Calculated properties

LiSb3O4Br2 [Amm2] by DFT-PBEsol (remark: without LO-TO splitting) => top zone-centre optical mode 537 1/cm
La$_2$STeH$_2$ [P$\bar{3}$m1] by PET-MAD-S 1.6+D3(BJ) (machine-learned potential) (remark: without LO-TO splitting) => top zone-centre optical mode 926 1/cm